{"compound": "BaTiO3", "space_group": "Pm", "system": "+1.5% biaxial strain in the (001) plane, other dimensions held", "method": "PBEsol", "remark": "doubtful", "theoretical bandgap energy [eV]": 1.72, "lab value": "unstrained BaTiO3 (tetragonal perovskite): band gap = 3.2 eV (approximate value)"}
{"compound": "AsSbSTe2", "space_group": "No. 160", "method": "PBE+D3(BJ)", "reciprocal of the direction-averaged inverse hole effective mass [m_e]": 0.144}
{"compound": "Sn2GeC", "space_group": "Pm", "method": "LDA", "density of states within about 0.4 eV of the Fermi energy [states/eV per atom]": 0.308}
{"compound": "Pb2SnTiO6", "space_group": "P4mm", "method": "GW (G0W0 from PBE)", "theoretical bandgap energy [eV]": 3.26}
{"compound": "CdInAlO4", "space_group": "No. 160", "system": "applied [11-20]–[0001] shear of +6.75%", "method": "PBE", "avg. NN distance rNN [Å]": 2.020, "shortest center-to-vertex distance in the Cd coordination polyhedron [Å]": 2.176, "maximum distance from Cd to its first-shell neighbors [Å]": 2.209}
{"compound": "CaAgAs", "space_group": "No. 194", "system": "in the CaAuAs lattice", "method": "LDA", "theoretical bandgap energy [eV]": 0.00}
{"compound": "Ga2NP", "space_group": "No. 187", "method": "r2SCAN+D3(BJ)", "enthalpy of formation [eV per atom]": 0.32}
{"compound": "TiTa2NbC4", "space_group": "No. 10", "system": "uniaxial strain ε = +0.8% along [010]", "method": "PBE", "density of states within about 0.2 eV of the Fermi energy [states/eV per atom]": 0.330, "ΔE vs. the undeformed cell [meV atom⁻¹]": 1.120, "uniaxial normal stress (compression negative) [GPa]": 4.014}